Compound & Symmetry & Method & Effective mass of electrons [m₀] \\
\hline
CsSbP2O8 & P-3 & optB88-vdW & 1.13 \\